Computed values

monoclinic HfO2 (P21/c), Te on O's site, on the O site with 4 Hf neighbours at a mean 2.20 Å, net spin 1 μB at charge +3 and 0 μB at charge +2, in a metastable form at charge +2
functional: HSE06 + one-dimensional multiphonon theory
remark: it has rearranged away from the named sites; one charge is never the lowest (negative U); other routes probably dominate; such values missed their lab check badly, and real capture can be far faster
direct multiphonon capture cross-section at 300 K (electron capture at charge +3): 5.2e-22 cm²
direct multiphonon capture cross-section at 150 K (electron capture at charge +3): 2.3e-23 cm²
direct multiphonon capture cross-section at 450 K (electron capture at charge +3): 9.3e-21 cm²
direct multiphonon capture coefficient at 300 K (electron capture at charge +3): 4.9e-15 cm³/s
activation energy of the capture cross-section near 300 K (electron capture at charge +3): 0.17 eV

4H-SiC, Hg substituting for Si, at a hexagonal (h) Si lattice site, total spin moment 2 μB in the 0 charge state and 1 μB in the -1 charge state
functional: r2SCAN + one-dimensional multiphonon theory with HSE06 coupling
remark: the carrier changes its orbital on the way; from an extrapolated curve; other routes probably dominate; such values missed their lab check badly, and real capture can be far faster
direct multiphonon capture cross-section at 300 K (hole capture at charge -1): 3.1e-16 cm²